Simulation summary

ScCoNiSn (F-43m, #216)
functional: r2SCAN
imaginary dielectric function ε2 (interband only) at 0.5 eV: 12
imaginary dielectric function ε2 (interband only) at 0.75 eV: 8.3
imaginary dielectric function ε2 (interband only) at 1 eV: 7.1
imaginary dielectric function ε2 (interband only) at 1.25 eV: 8.5
imaginary dielectric function ε2 (interband only) at 1.5 eV: 21
imaginary dielectric function ε2 (interband only) at 2 eV: 28

K3Na2TeO6 (C2/m)
functional: HSE06
theoretical direct band gap: 0.72 eV

Ga2Sn3 (R-3c, #167)
functional: r2SCAN
Fermi-level DOS projected onto Ga 4s orbitals (per eV per Ga atom): 0.12
Fermi-level DOS projected onto Ga 4p orbitals (per eV per Ga atom): 0.30
Fermi-level DOS projected onto Sn 5s orbitals (per eV per Sn atom): 0.095
Fermi-level DOS projected onto Sn 5p orbitals (per eV per Sn atom): 0.50

Nb3Au (Cmmm, #65)
functional: r2SCAN
D(EF): 0.71 per eV per atom

TmFe2Si2 (I4/mmm)
functional: r2SCAN
shear modulus: 71.4 GPa
tensile modulus: 182 GPa
Poisson ratio: 0.27
theoretical density: 7.37 g/cm^3
bulk modulus under hydrostatic loading: 134 GPa
universal anisotropy: 0.69

RbVOCl4 (C2, #5)
functional: r²SCAN+rVV10
shortest V–O distance: 1.57 Å
shortest V–Cl distance: 2.25 Å
shortest Rb–Cl distance: 3.30 Å

Nb4Ga2C (Fd-3m, #227)
functional: r2SCAN
E_f: -0.49 eV per atom

Hf4TiIn (C2/m)
functional: r2SCAN
V/N: 21.2 A^3/atom

6H-Ba3LuIr2O9
functional: r2SCAN
V/N: 14.3 A^3/atom

BaAs2Te4 (Fdd2, #43)
functional: r²SCAN + spin-orbit coupling
magnitude of the valence-band spin splitting: 200 meV
valence-band spin-splitting coefficient α: 0.99 eV Å
conduction-band spin splitting: 7 meV
k-linear conduction-band spin-splitting coefficient: 0.25 eV Å

La4IrGe2 (C2/m, #12)
functional: r2SCAN
shortest Ge–Ge distance: 2.66 Å
shortest La–Ir distance: 2.75 Å

La2Pd3PtAl2 (P3m1, #156)
functional: r2SCAN
platinum 5d occupation number per atom: 9.0
occupied Pt 5d band center relative to the Fermi level: -3.68 eV
aluminum 3p occupation number per atom: 2.0
occupied Al 3p band center relative to the Fermi level: -3.01 eV

La12Zn5In (Immm, #71)
functional: r2SCAN
D(EF): 1.01 per eV per atom

Sr2Cr3O8 (P-1)
functional: r²SCAN+U
shortest Cr–O distance: 1.80 Å
shortest Sr–O distance: 2.41 Å

PdAuS2 (R-3m)
functional: r2SCAN
bulk resistivity times mean free path along the axis where the product is largest: 22.3 ×10⁻¹⁶ Ω m²

KDyMgBr6 (P-31c, #163)
functional: r²SCAN+rVV10
shortest Mg–Br distance: 2.68 Å
shortest Dy–Br distance: 2.79 Å
shortest K–Br distance: 3.22 Å

Mn3PdAl4 (Pmmm, #47)
functional: r2SCAN
ħω_p: 2.88 eV
root mean square (RMS) electron velocity on the Fermi surface: 3.14 ×10⁵ m/s
ρ0 × λ: 20.5 ×10⁻¹⁶ Ω m²
minimum plasma frequency: 2.19 eV
maximum plasma frequency: 3.35 eV
product of bulk resistivity and mean free path (ρ0λ) along the optimal axis: 14.1 ×10⁻¹⁶ Ω m²

BaBi2CoO2(PO4)2 (P2_1/c, #14)
functional: HSE06
largest magnitude of the magnetisation integrated over one Co-centred atomic sphere: 2.65 μB

NaTeO2Cl (P2_1/m, #11)
functional: HSE06
theoretical direct band gap: 4.67 eV
theoretical band gap with SOC: 4.24 eV
theoretical direct gap Eg,dir with spin-orbit coupling included: 4.61 eV

SbP2O7 (Pna2_1, #33), Sb-121 Mossbauer data
functional: r2SCAN
site-averaged isomer shift δIS (rel. to InSb): 0.36 mm/s

LiBiSn2Se4 (P2/m, #10)
functional: r²SCAN+rVV10
bulk resistivity times mean free path along the axis where the product is largest: 706 ×10⁻¹⁶ Ω m²

Ba4Au3Ge (Pmm2)
functional: r2SCAN
unscreened free-electron (Drude) plasma energy: 2.63 eV
lowest principal unscreened plasma frequency: 1.46 eV
ħω of the lowest plasmon: 7.36 eV
plasmonic FOM (−Re ε/Im ε) at 633 nm: 0.16
solar absorptance αs (opaque): 52 %
visible light transmission (VLT) through a 10 nm film: 46 %

ScHf (P-6m2, #187)
functional: r2SCAN
CIELAB lightness L*: 79
CIELAB red-green coordinate a*: -1
colour coordinate b*: 1
C* (CIELAB color): 2

CsPbF5 (Imma)
functional: HSE06
theoretical electronic band gap: 4.91 eV

K2LiTbCl6 (P21/c)
functional: HSE06
remark: 4f levels left out
theoretical direct band gap: 6.77 eV

KNa2AgO2 (Pnnm, #58)
functional: r2SCAN
E_f: -1.12 eV per atom

ScRhIr2B (P4/mmm, #123)
functional: r2SCAN
CIELAB lightness L*: 76
CIELAB red-green coordinate a*: 2
colour coordinate b*: -4
C* (CIELAB color): 5

Ba3Al10TiO20 (C2/m, #12)
functional: r2SCAN
bulk elastic modulus: 134 GPa

ZrRhSi (P-62m, #189)
functional: r2SCAN
ħω_p: 2.72 eV
root mean square (RMS) electron velocity on the Fermi surface: 2.57 ×10⁵ m/s
ρ0 × λ: 18.6 ×10⁻¹⁶ Ω m²
minimum plasma frequency: 2.29 eV
maximum plasma frequency: 3.43 eV
product of bulk resistivity and mean free path (ρ0λ) along the optimal axis: 13.0 ×10⁻¹⁶ Ω m²

ScPdAuIn (F-43m, #216)
functional: r2SCAN
E_f: -0.77 eV per atom

Sr4AsPCl2 (P2/m, #10)
functional: r²SCAN+rVV10
average atomic basin volume of strontium from Bader analysis: 20.5 Å^3
average atomic basin volume of arsenic from Bader analysis: 44.2 Å^3
average atomic basin volume of phosphorus from Bader analysis: 42.2 Å^3
average atomic basin volume of chlorine from Bader analysis: 36.0 Å^3

Na4SrBr6 (Cmcm, #63)
functional: r²SCAN+rVV10
convex hull distance ΔE_hull: 10 meV per atom
cohesive energy (E_coh): 3.36 eV per atom
theoretical density: 3.64 g/cm^3